DFT results

formula  space group  system  functional  remark  result
orthorhombic silicon carbodiimide nitride  Aea2, no. 41  As interstitial defect  r2SCAN  -  Bader charge on As for defect charge state q = +3 1.51 e; Bader charge on As for defect charge state q = +2 1.06 e; Bader charge on As for defect charge state q = +1 1.05 e; Bader charge on As for defect charge state q = 0 0.67 e; Bader charge on As for defect charge state q = -1 0.79 e; Bader charge on As for defect charge state q = -2 0.39 e
zinc-blende gallium arsenide  F4̄3m, no. 216  Pb incorporated on the Ga sublattice, charge state +1, free-carrier scattering neglected, defect concentration 1 × 10²⁰ cm⁻³  HSE06 (partly with r2SCAN force constants) + T-matrix and Boltzmann transport  the same calculation in r2SCAN missed its lab check on dopants that give free carriers; the defect's scattering is probably a little low; from a small supercell, whose images affect the defect strongly  mean phonon-defect scattering rate τ⁻¹ at a frequency of 0.5 THz 0.051 ns⁻¹; mean phonon-defect scattering rate τ⁻¹ at a frequency of 1 THz 1.7 ns⁻¹; mean phonon-defect scattering rate τ⁻¹ at a frequency of 1.5 THz 87 ns⁻¹; mean phonon-defect scattering rate τ⁻¹ at a frequency of 2 THz 53 ns⁻¹; mean phonon-defect scattering rate τ⁻¹ at a frequency of 3 THz 34 ns⁻¹; mean phonon-defect scattering rate τ⁻¹ at a frequency of 4 THz 9.6 ns⁻¹
gaseous RhCl(CO)2  -  at 10 Pa with 100 Pa N₂ as the bath gas  unimolecular rate theory on CCSD(T)//PBE0-D3(BJ)  the same calculation in ωB97M-V missed its lab check on main-group rates; faster routes may be missing  log k upper limit (base 10, k in s⁻¹) for total one-step unimolecular decomposition at 100 °C -10.8; log k upper limit (base 10, k in s⁻¹) for total one-step unimolecular decomposition at 200 °C -4.6; log k upper limit (base 10, k in s⁻¹) for total one-step unimolecular decomposition at 300 °C -0.5; log k upper limit (base 10, k in s⁻¹) for total one-step unimolecular decomposition at 400 °C 2.3; temperature for an upper-limit total one-step unimolecular decomposition rate of 0.01 s⁻¹ 260 °C
gas-phase dissociative ionization e⁻ + SnMe(NH2)3 → Sn(NH2)3⁺ + CH3 + 2 e⁻  -  -  r2SCAN-D4//ωB97X-D3(BJ)  not checked against measurements; a structure keeps a stray imaginary mode  thermodynamic energy threshold E_thr at 0 K 9.19 eV
aqueous Sn(OH)₂F-OSn(OH)₃ + HF + H₃O⁺ reaction (Sn–O cleavage, SnO₂ cluster model)  -  pathway with the new ligand coordinating to the metal first, 3 additional explicit waters, preformed etchant complex at 1 mol/L  ωB97M-V/SMD//B3LYP-D4  this method missed its lab check; the vibrations don't confirm a saddle; includes the metal's uptake of water; the metal may hold too few waters; forms with a further bridge, which can be much lower, were left out  TS1 electronic energy relative to infinitely separated reactants (Sn-F bond forming, 2 H transfers) -176.4 kJ/mol
Ga₂O₃ (amorphous)  -  O atom (bonded to 3 Ga; 1.52 Å from the defect) at interstitial H (charge +1; as a hydroxyl; nearest metals Ga at 2.2 Å, Ga at 2.3 Å, Ga at 2.6 Å, Ga at 2.9 Å and Ga at 2.9 Å)  LAK on r2SCAN geometries  such values missed their lab check; a learned potential made the glass; includes a lasting rearrangement of the glass  NQCC C_Q for ¹⁷O 4.47 MHz
CH₃N* → CH₂N* + H* on Ru/Si-terminated RuSi(110) with the CsCl structure  -  -  harmonic transition-state theory on rev-vdW-DF2  this method missed its lab check on barriers  200 °C forward rate constant, log10(k/s⁻¹) 4.8; 300 °C forward rate constant, log10(k/s⁻¹) 6.2; 400 °C forward rate constant, log10(k/s⁻¹) 7.2; log10 of the reverse reaction rate per site in s⁻¹ at unit coverages and 300 °C 7.2
the transition state for diffusion of F into the Si-terminated CoSi2(111) surface  -  the most weakly bound atom of an adsorbed layer of 10.1 F atoms/nm² (5 per cell), with the others left on the surface, between its most stable site up to 2.58 Å deep and that 2.58 to 5.16 Å deep  rev-vdW-DF2  -  largest shift in a host atom's position caused by all fluorine atoms in the cell 1.25 angstrom; lattice distortion energy of the host per cell, induced by all F atoms together 3.87 eV
bulk Ge (Fd-3m) containing B_Ge defects at a site fraction of 0.781% (3.4×10²⁰ cm⁻³)  -  periodic charge-neutral doping, pristine r2SCAN lattice constants, SOC not included, using the L-valley conduction band edge  r2SCAN  not checked against measurements  energy of the Γ valley above the CBM (undoped) -0.062 eV; Γ-valley energy relative to the conduction band edge (doped minus undoped) -0.002 eV; energy of the Δ valley (0.81 of the way from Γ to X) above the conduction band minimum in the undoped host 0.346 eV; doping-induced change in the Δ-valley energy (k = 0.81 ΓX) relative to the conduction band edge 0.007 eV
amorphous Si₃N₄ slab bearing 4.3 NH₂ and 4.3 NH per square nanometer of surface  -  etch step (*N)3Si(NH2) + H2O(g) → (*N)3Si(OH) + NH3(g) (H2O replacing NH2), Si site, reactant r(Si-N) = 1.72, 1.75, 1.77, 1.77 Å, rupture of the 1.72 Å bond, A_cell = 1.16 nm²  RPBE//r2SCAN+rVV10  not checked against measurements; its edge-sharing tetrahedra may be unusually reactive; one patch of a glass that a learned potential made; one site of one small amorphous model; the surface is metastable, as it has a lower form  ΔE (separated reactants → separated products) -0.60 eV; energy of the adsorbed products relative to the separated reactants -0.59 eV; desorption energy E_des of the volatile product -0.01 eV
NbF₅ + SiF₂ → Nb(SiF₃)F₄ (insertion, gas phase)  -  -  PW6B95-D3(BJ)//ωB97X-D3(BJ)  the same calculation in ωB97M-V missed its lab check on transition metals' reaction enthalpies  298 K reaction enthalpy -111.2 kJ/mol
alpha-quartz SiO2  P3221  C on O's site next to S on O's site, charge 0, C1 symmetry, atom: the defect's C, with 1 S and 2 Si as neighbours  HSE06 at r2SCAN's lattice  -  Einstein frequency along the stiffest axis (all other atoms fixed) 1010 1/cm
scission of surface-bound Ir(CH₂CHCH₂)(CH₂CCH₂) into surface-bound Ir(CH₂CHCH₂) and CH₂CCH₂ on Ir(211)  -  -  harmonic transition-state theory on RPBE//rev-vdW-DF2  -  200 °C forward rate constant, log10(k/s⁻¹) 5.3; 300 °C forward rate constant, log10(k/s⁻¹) 6.7; 400 °C forward rate constant, log10(k/s⁻¹) 7.7; log10 of the reverse reaction rate per site in s⁻¹ at unit coverages and 300 °C 3.7
N on O's site in amorphous InGaZnO4 of low density (5.24 g/cm³)  -  at an O site originally bonded to Ga at 1.86 Å, Ga at 1.88 Å, Zn at 2.04 Å, Fermi level at the conduction band minimum, against ½N2 and ½O2  HSE06  a learned potential made the glass; not checked against measurements, and a related check on crystals missed; a single hole may be bound too weakly; one site in one model  defect formation energy E^f[X^q] for q = 0 4.34 eV
w-Al₀.₇₅Sc₀.₂₅N:La with La at 12.5% of cation sites  -  zero pressure, one Al₃₀Sc₁₂La₆N₄₈ SQS  HSE06  the same calculation in r2SCAN+rVV10 missed its lab check  thickness-extensional coupling factor squared, k_t² 14.2 %
D022 VNi₃  -  -  TASK  not checked against measurements  G/A (ballistic) across (001) 0.630 ×10¹⁵ S/m²; G/A (ballistic) across (100) 0.596 ×10¹⁵ S/m²; G/A (ballistic) across (110) 0.634 ×10¹⁵ S/m²; G/A (ballistic) across (101) 0.603 ×10¹⁵ S/m²; G/A (ballistic) across (111) 0.637 ×10¹⁵ S/m²; direction-averaged specific Sharvin conductance 0.626 ×10¹⁵ S/m²